host O atom near the a-Al2O3/SnO(001) interface, 6.0 Å into the amorphous Al2O3 from interface 1, total charge +1, reaction: O-H → H on another O, sought towards the channel's middle / r2SCAN+rVV10 + harmonic transition-state theory (remark: one path at one site in one model; only H's modes are counted; no tunnelling; not checked against measurements) / hydrogen/deuterium rate ratio of the forward reaction at 125 °C 3.5 / hydrogen/deuterium rate ratio of the forward reaction at 400 °C 2.3
threefold-coordinated Ga atom with one dangling bond and three N neighbours, near the interface between SiO2 and the polar faces of GaN, 0.7 Å into the GaN from interface 1, the Ga face, (0001), of GaN against SiO2, total charge 0, reaction: among the atoms of Ga-H + HCl, a step that breaks Ga-H and O-H and forms Ga-Cl and H-H / r2SCAN + harmonic transition-state theory (remark: one path at one site in one model; a more direct path may be much lower; only H's modes are counted; no tunnelling; not checked against measurements) / hydrogen/deuterium rate ratio of the forward reaction at 125 °C 2.4 / hydrogen/deuterium rate ratio of the forward reaction at 400 °C 1.8 / k_H/k_D for the reverse reaction at 125 °C 2.0 / k_H/k_D for the reverse reaction at 400 °C 1.8
a Ga dangling bond (backed by three N) near the interface of SiO2 on the polar faces of Al0.25Ga0.75N, 0.6 Å into the Al0.25Ga0.75N from interface 1, the metal face, (0001), of Al0.25Ga0.75N against SiO2, total charge 0, reaction: among the atoms of Ga-H + NH3, a step that breaks Ga-H, Ga-O and N-H and forms Al-N, Al-H, Ga-O and H-H / r2SCAN + harmonic transition-state theory (remark: one path at one site in one model; a more direct path may be much lower; the H2 is bound to the site; only H's modes are counted; no tunnelling; not checked against measurements) / hydrogen/deuterium rate ratio of the forward reaction at 125 °C 2.9 / hydrogen/deuterium rate ratio of the forward reaction at 400 °C 1.9 / k_H/k_D for the reverse reaction at 125 °C 1.5 / k_H/k_D for the reverse reaction at 400 °C 1.5
threefold-coordinated Si atom with one dangling bond and three O neighbours, near the interface between SiO2 and Si0.5Ge0.5(001) strained to the Si lattice, 3.6 Å into the amorphous SiO2 from interface 2, total charge 0, reaction: Si-F + H2O → Si-OH + HF / r2SCAN + harmonic transition-state theory (remark: one path at one site in one model; only H's modes are counted; no tunnelling; not checked against measurements) / hydrogen/deuterium rate ratio of the forward reaction at 125 °C 3.8 / hydrogen/deuterium rate ratio of the forward reaction at 400 °C 2.4